formula; space group; case; functional; electron work function [eV]
calcium yttrium telluride CaY₂Te₃; -; film with its surfaces parallel to the (010) planes, ~9 Å thick, outermost Ca replaced by Sr; rMS-RPBEl; 2.4
TaMoSi2C4; P3m1; (11-20) surface, 6.3 Å film; r2SCAN; 4.5
titanium copper hydride Ti₂CuH₂; I4/mmm; (100) surface plane, 9.3 Å slab; optB88-vdW; 4.1
silver bismuth fluoride AgBi₂F₈; C2/m; (110) surface plane, 10.5 Å slab; GAM; 6.8
Sr₂AgAl intermetallic; P2₁/m; (010) surface plane, 9.3 Å slab; r²SCAN+D3(BJ)-ATM; 2.8
Co₂AgSn₄ intermetallic; R-3m; (10-11) surface plane, 10.7 Å slab; r2SCAN; 4.4
Hf3ZrC2N2; C2/m; (010) surface, 6.5 Å film; PBEsol; 3.4
lanthanum palladium germanide LaPd₄Ge₂; P4₂/mnm; (001) surface plane, 5.9 Å slab; r2SCAN; 3.7
IrRh₂Ni₂Al₅ intermetallic; P4/mmm; (110) surface plane, 8.3 Å slab; PBEsol; 4.8
Be₂Hf intermetallic; P6/mmm; (11-20) surface plane, 5.7 Å slab; LDA; 4.5
strontium gallium germanide Sr₂Ga₂Ge; C2/m; (010) surface plane, 8.4 Å slab; PBEsol; 3.4
PdBiSe; P213; (001) surface, 12.8 Å film; r²SCAN+SOC; 4.6
CoTiGeSi(100); Pmn2₁; 3.8 Å slab; r2SCAN; 4.7
AgCuNiSn intermetallic; Ama2; (010) surface plane, 13.4 Å slab; TASK; 4.1
LaZn₄ intermetallic; Cmcm; (110) surface plane, 21.3 Å slab; r2SCAN; 3.5
Sc₅PS₄(010); Immm; 10.3 Å slab; optB88-vdW; 2.9
CaNbB4; -; (11-20) film, about 8 Å thick, with Sr for the outermost Ca; HISS; 3.2
MoIr2; -; (001) film, about 11 Å thick ({0001} on the underlying hexagonal axes), with Rh for the outermost Ir; vdW-DF2; 4.7
ordered Ta₀.₅Nb₀.₅W₂(11-20); P-3m1; 4.5 Å slab; optPBE-vdW; 4.7
AgSn₅ intermetallic; Cmmm; (010) surface plane, 22.0 Å slab; PBEsol; 4.2
Fe₄Co₃PtNi₂ intermetallic; Amm2; (010) surface plane, 7.2 Å slab; HISS; 4.2
barium copper gallium sulfide BaCu₂GaS₄; I-42m; (100) surface plane, 6.3 Å slab; PBEsol; 5.2
TiRhPtZn intermetallic; I-4m2; (100) surface plane, 8.0 Å slab; HISS; 4.5
Y₂ZnIn intermetallic; Fm-3m; (110) surface plane, 10.3 Å slab; HSE06; 3.7
Mg₄Pt₂PdAu intermetallic; R-3m; (10-10) surface plane, 6.5 Å slab; PBEsol; 4.0
Fe₃Ga₂ intermetallic; R-3m; (11-20) surface plane, 4.0 Å slab; PBEsol+SOC; 4.5
β-WB; Cmcm; (100) surface, 4.7 Å film; r2SCAN; 4.6
Ti₂Ni₂AlBi intermetallic; I-42d; (110) surface plane, 6.2 Å slab; LDA; 4.4
La₂NiGa₆ intermetallic; Fm-3m; (110) surface plane, 9.4 Å slab; r2SCAN; 3.9
Ta₅Nb₂Ni₆ intermetallic; R-3m; (10-11) surface plane, 4.2 Å slab; PBEsol; 4.4
chromium phosphide CrP₂; -; film with its surfaces parallel to the (100) planes, ~7 Å thick, outermost Cr replaced by Mo; PBEsol; 4.6
YCu₃Ga₂ intermetallic; P6₃/mmc; (10-10) surface plane, 10.6 Å slab; HISS; 4.3